A neutral Cu-on-Cd antisite defect in CdCu₄Yb (space group No. 216) (24-atom cell) was studied in r²SCAN (remark: doubtful), where its near-Fermi-level density of states (DOS, window half-width ≈ 0.4 eV) equals 1.880 states/eV per atom. Within WC, PdAu2Ag5 (space group Pbam) is found to have a near-Fermi-level density of states (DOS, window half-width ≈ 0.4 eV) of 0.289 states/eV per atom. Sb₆Y₅Zr (space group No. 12) was studied in GGA-PBEsol, where its near-Fermi-level density of states (DOS, window half-width ≈ 0.4 eV) equals 0.287 states/eV per atom. Within r²SCAN, Ga replacing Si (site 4 of 6) in CGeSi₂ (space group No. 8) (5.56% Ga) is found to have a near-Fermi-level density of states (DOS, window half-width ≈ 0.4 eV) of 0.100 states/eV per atom. Within GGA-PBEsol, Ga replacing Sn (site 2 of 3) in AgCa₂Sn₄Zn₃ (space group No. 21) (1 in 12) is found to have a near-Fermi-level density of states (DOS, window half-width ≈ 0.4 eV) of 0.268 states/eV per atom. In replacing Ag in Ag₂Al₂La (space group No. 139) (25% In) was studied in HSE, where its near-Fermi-level density of states (DOS, window half-width ≈ 0.4 eV) equals 0.361 states/eV per atom. Within GAM, Y4PdNi (space group C2/c) is found to have a near-Fermi-level density of states (DOS, window half-width ≈ 0.4 eV) of 1.309 states/eV per atom. Within HSE, neutral interstitial La in La₃STe₂ (space group No. 164) (24-atom cell) is found to have a near-Fermi-level density of states (DOS, window half-width ≈ 0.4 eV) of 0.440 states/eV per atom. Within r²SCAN, Pb substituting for Ge (site 2 of 2) in Ge2Si5C5Sn2 (space group R3m) (1 in 6) is found to have a near-Fermi-level density of states (DOS, window half-width ≈ 0.4 eV) of 0.141 states/eV per atom. Within HSE, Pd substituting for Rh in RhSn2 (space group I4/mcm) (1 in 8) is found to have a near-Fermi-level density of states (DOS, window half-width ≈ 0.4 eV) of 0.294 states/eV per atom. Within DFT-LDA, WTiSi2C4 (space group P3m1) is found to have a near-Fermi-level density of states (DOS, window half-width ≈ 0.4 eV) of 0.278 states/eV per atom. Within r²SCAN, Ga replacing In in InMg₇ (space group No. 225) (1 in 8) (remark: doubtful) is found to have a near-Fermi-level density of states (DOS, window half-width ≈ 0.4 eV) of 0.373 states/eV per atom. NiSi₆W₉ (space group No. 5) was studied in HSE, where its near-Fermi-level density of states (DOS, window half-width ≈ 0.4 eV) equals 0.334 states/eV per atom. Al₃GaMn₄ (space group No. 47) was studied in r²SCAN, where its near-Fermi-level density of states (DOS, window half-width ≈ 0.4 eV) equals 0.495 states/eV per atom, its spin polarization near the Fermi level equals -38.59 % and its largest local spin magnetic moment μ_spin equals 2.980 μ_B. Ge replacing As (site 2 of 4) in As₆Mn₄S₃ (space group No. 160) (1 in 12) was studied in DFT-LDA, where its near-Fermi-level density of states (DOS, window half-width ≈ 0.4 eV) equals 0.489 states/eV per atom. Within GGA-PBEsol, neutral interstitial N in AlAs₃In₄N₂ (space group No. 1) (30-atom cell) is found to have a near-Fermi-level density of states (DOS, window half-width ≈ 0.4 eV) of 0.233 states/eV per atom. Within rev-vdW-DF2, LaMg₂ (space group No. 194) is found to have a near-Fermi-level density of states (DOS, window half-width ≈ 0.4 eV) of 1.117 states/eV per atom. Within rev-vdW-DF2, a neutral Hf vacancy defect (site 3 of 4) in C₂Hf₃N₂Ti (space group No. 12) (48-atom cell) is found to have a near-Fermi-level density of states (DOS, window half-width ≈ 0.4 eV) of 0.237 states/eV per atom. Within HISS, a neutral Ti vacancy defect (site 2 of 2) in C₄CrTi₃ (space group No. 166) (32-atom cell) is found to have a near-Fermi-level density of states (DOS, window half-width ≈ 0.4 eV) of 0.176 states/eV per atom, a spin polarization near the Fermi level of 23.84 %, a total spin moment per cell of 5.476 μ_B and a largest local spin magnetic moment μ_spin of 2.346 μ_B. Within HSE, Ca4Mg3 (space group R-3) is found to have a near-Fermi-level density of states (DOS, window half-width ≈ 0.4 eV) of 0.712 states/eV per atom. Within GGA-PBEsol, C₂Ge₂Si₃Sn (space group No. 8) is found to have a near-Fermi-level density of states (DOS, window half-width ≈ 0.4 eV) of 0.213 states/eV per atom and a mixing energy relative to Ge₃Si₃C₂ and Sn₃Si₃C₂ in the Pmm2 structure of 39.70 meV/atom. Within r²SCAN+SOC, a neutral Ti vacancy defect (next to 8 Ir, 2 Nb and 2 Ti) in Ir₆NbTi₅ (space group No. 71) (24-atom cell) is found to have a near-Fermi-level density of states (DOS, window half-width ≈ 0.4 eV) of 0.615 states/eV per atom. Within GGA-PBEsol, P replacing As in As₃GeRh₆Sr (space group No. 187) (1 in 9) is found to have a near-Fermi-level density of states (DOS, window half-width ≈ 0.4 eV) of 0.457 states/eV per atom. Within r²SCAN+rVV10+SOC, LaSn₆V₆ (space group No. 191) is found to have a near-Fermi-level density of states (DOS, window half-width ≈ 0.4 eV) of 0.595 states/eV per atom.